Calculated properties

Ba3SrMg2As4 (space group Cm); hybrid DFT (HSE06) (remark: doubtful: it includes the strain energy of another functional's geometry); energy of mixing from Ba2MgAs2 and Sr2MgAs2 in the Cmc21 structure -7.686 meV/atom
PtCuAl (space group #164); EAM (force field); lowest optical phonon at the zone centre (negative if imaginary) 17.67 cm⁻¹